{"compound": "reaction Ru(tmm)(CO)3* → Ru(CO)3* + tmm* on Ru(0001) precovered with 7.5 H per nm²", "system": "1.59 nm² cell, tmm: trimethylenemethane", "method": "harmonic transition-state theory on r2SCAN+rVV10//rev-vdW-DF2", "remark": "the same calculation in rev-vdW-DF2 missed its lab check on clean surfaces' barriers; DFT didn't follow the whole path; may be too fast, as any rise to the separated fragments isn't counted", "log10(s_r) at 300 °C, with s_r the reactive sticking coefficient without blocking by the layer": 0.0}
{"compound": "gas-phase reaction CH3CH(CH3)NH2 → CH3CHCH2 + NH3", "method": "optB88-vdW//PBE0-D3(BJ)", "remark": "not checked against measurements", "reaction enthalpy Δ_rH at T = 298 K [kJ/mol]": 57.6}
{"compound": "gas-phase dissociative electron attachment e⁻ + WO2Me → W(O)Me⁻ + O", "method": "r2SCAN-D4//ωB97X-D3(BJ)", "remark": "not checked against measurements", "E_th (thermochemical, 0 K) [eV]": 6.54}
{"compound": "gaseous CHCl=CHCl", "system": "name: (Z)-1,2-dichloroethylene", "method": "B2GP-PLYP-D3(BJ)//ωB97X-D3(BJ)", "remark": "not checked against measurements", "adiabatic electron affinity EA_ad (pronounced bond stretching in the anion) [eV]": 0.05, "E(neutral) − E(anion) at the optimised anion geometry (strongly stretched) [eV]": 2.61}
{"compound": "free-standing (0001) film of 5 cation layers cut from layered hexagonal (P63/mmc) AlN", "system": "clean slab, indexed to a 3.3 × 3.3 × 4.1 Å bulk cell", "method": "r2SCAN+rVV10", "remark": "not checked against measurements", "average net cation charge from Bader analysis in cation layer 1 from the surface, mean of both surfaces [e]": 2.41, "average net cation charge from Bader analysis in cation layer 2 from the surface, mean of both surfaces [e]": 2.45, "average net cation charge from Bader analysis in cation layer 3 from the surface, mean of both surfaces [e]": 2.45}
{"compound": "amorphous silicon oxycarbide with 9% C and no H (modelled as Si42C10O64)", "system": "one Cl2 molecule, at one cell's lowest site, centred 3.08 Å from the nearest atom of the undisturbed glass, closest contact Cl to O 2.71 Å", "method": "r2SCAN on r2SCAN+rVV10 geometries", "remark": "not checked against measurements; the glass is a bond-switching model; for the intact gas, which may also react with the glass", "insertion energy (from the gas phase, negative when bound) [eV]": -0.24}
{"compound": "cubic aluminium", "space_group": "Fm-3m, #225", "system": "brittle cleavage along a (111) sheet of Ca solutes occupying Al lattice sites, Ca coverage 3.63 atoms nm⁻² or 1 per 4 primitive 1×1 cells, no net cell charge, cleavage through a 2.30 Å interlayer gap", "method": "RPBE on rescaled r2SCAN geometries", "remark": "not checked against measurements", "change in rigid work of separation per Ca atom relative to the pure crystal [eV]": -0.34, "σ_max of the rigid traction–separation curve (estimated at the r²SCAN peak position) [GPa]": 9.48, "relative change in maximum cleavage stress with respect to the pristine crystal, estimated at the separation where the r²SCAN traction peaks [%]": -12.3}
{"compound": "hydroxylated monoclinic ZrO2(-111), with 4.5 bridging OH per nm²", "system": "tetrakis(dimethylamido)molybdenum adsorbed, 1.33 nm² cell, gas at 10 Pa", "method": "transition-state theory on optB88-vdW//r2SCAN+rVV10", "remark": "not checked against measurements; includes a rearrangement of the surface", "log10 of the equilibrium fractional coverage of the molecular (non-dissociated) precursor state at 250 °C, ignoring its reactions": -6.6}
{"compound": "interstitial H in amorphous In-Ga oxide (In:Ga = 1:5)", "system": "180-atom sample no. 5", "method": "r²SCAN", "remark": "a learned potential made the glass; the activation energy is too high, to judge by measurements", "percolation barrier for migration, referenced to the deepest site, charge +1 [eV]": 1.30}
{"compound": "monolayer α-In2Se3 (tetrahedral side down) atop monolayer α-In2Se3 (tetrahedral side up) in the AcBbA BcCaB arrangement", "system": "P_⊥ = 2 GPa, sites bottom → top, anions uppercase", "method": "rev-vdW-DF2 with spin-orbit coupling", "remark": "not checked against measurements; a layer's own planes slip at some shifts, so it may keep its form only by symmetry", "mean on-site electrostatic potential of the top layer with respect to that of the bottom layer [mV]": -15.9}
{"compound": "reaction Mo((CH3)3CN)2(N(CH3)2)2(g) + 2/3 (CH3)2NNH2(g) → Mo(s) + 8/3 CH3C(CH3)NH(g) + 5/3 HN(CH3)2(g) + CH3NCH2(g)", "method": "ωB97M(2) with measured sublimation enthalpies", "remark": "the same calculation in ωB97M-V missed its lab check", "enthalpy of reaction at 298 K [eV]": 1.09}
{"compound": "the gas-phase dissociative ionization e⁻ + MgMeCl → MgCl⁺ + CH3 + 2 e⁻", "method": "r2SCAN-D4//ωB97X-D3(BJ)", "remark": "not checked against measurements", "E_th (thermochemical, 0 K) [eV]": 10.24}